DFT results

We ran r2SCAN-D4//ωB97X-D3(BJ) on gaseous MnCp(CO)2(NCMe)⁺ (doublet, cation of: (acetonitrile)dicarbonyl(cyclopentadienyl)manganese) and found that its E_el(sextet) − E_el(doublet) is 1.58 eV.